DFT results

| formula | space group | system | theory | result |
|---|---|---|---|---|
| Co2WSi3 | P-4m2 | -0.8% biaxial strain in the (001) plane | SOGGA | energy relative to the unstrained cell 2.143 meV/atom; mean in-plane stress, positive in tension -3.208 GPa |
| β-TeO2 | Pbca | -0.8% uniaxial strain along [001] | rev-vdW-DF2 | energy relative to the unstrained cell 0.133 meV/atom; uniaxial stress, positive in tension -0.246 GPa |